Calculated properties

FeV3O9 (C2/c) was studied in r2SCAN+U, where its formation energy equals -2.19 eV atom⁻¹.